r²SCAN run on (101̄1) AsLiO₄Sr surface (#173) finished: surface energy = 0.7 J m⁻²
r²SCAN run on GeSi₄Sn (#164) finished: net spin moment = 0.0 μ_B/atom
Boltzmann equation in the hybrid HSE06 run on delafossite CuO₂Rh, temperature: 300 finished: average κL at room temperature (HSE06, BTE) = 108.53 W m-1 K-1, lattice contribution to the thermal conductivity at room temperature, minimized over direction (Boltzmann equation, HSE06 hybrid functional) = 99.42 W m-1 K-1, max/min LTC anisotropy at room temperature (DFT-HSE06 + BTE) = 1.14, avg. phonon linewidth/frequency (300 K, BTE, HSE06) = 0.33 %, relative coherence contribution to the lattice thermal conductivity at room temperature (BTE, HSE06) = 0.07 %
r²SCAN run on Al₃LaO₆ (#12) finished: formation enthalpy = -3.4 eV/atom
r²SCAN run on aluminum antimonide (#223) finished: formation enthalpy = -0.1 eV/atom; vs measured: AlSb (zincblende, F-43m): formation enthalpy -50.4 kJ/mol (298.15 K)
r²SCAN+U run on Mn₅O₈Zn₃ (#1) finished: B0 = 130 GPa
r²SCAN run on LiTl2ZnScTe4 (R3m) finished: net spin moment = 0.0 μ_B/atom
r²SCAN run on AuLi₂TaTe₄ (#28) finished: cell volume per atom = 34 Å³/atom
r²SCAN+rVV10 run on As₃Ir₄Sb₉ (#146) finished: formation enthalpy = -0.4 eV/atom
r²SCAN run on Hf2ReB2 (P4/mbm) finished: charge-current spin polarization Pj (majority spin positive) = 0.00 %, lowest plasma frequency ωp along any direction = 3.00 eV, max. eigenvalue of the ωp tensor = 5.41 eV, product of bulk resistivity and electron mean free path = 19.6 10⁻¹⁶ Ω m², resistivity times electron mean free path along the axis where the product is smallest = 10.7 10⁻¹⁶ Ω m², ρλ along the worst axis = 33.8 10⁻¹⁶ Ω m²
r²SCAN+rVV10 run on LaAcO2Te (Cmcm), (031) surface finished: surface energy = 1.0 J m⁻²
a calculation of effective masses (r²SCAN on HSE06's structure, without spin-orbit coupling) run on silicon carbide (#58) finished: average hole effective mass = 1.14 m0, minimum eigenvalue of the hole effective-mass tensor = 0.71 m0, highest hole effective mass in any crystal direction = 1.79 m0, m*_DOS,h = 1.58 m0, vertical energy spacing from the valence band edge to the next band below = 0.02 eV, minimum splitting between the top two valence bands near the VBM = 0.00 eV; vs measured: SiC (4H, P63mc): hole mass 1 m_e (density-of-states)